DFT results

We ran r2SCAN+rVV10 on Sn-substituted anatase TiO2 (1 Sn on Ti sites per 8 formula units) ((001) film at -2% biaxial strain, space group P-42m) (remark: not checked against measurements; its symmetry isn't settled) and found that its effective coordination number (ECN) of tin is 5.9, its Δr_max(Sn) from the ideal site is 0.00 Å and its Δr_max(O) from the ideal site is 0.14 Å.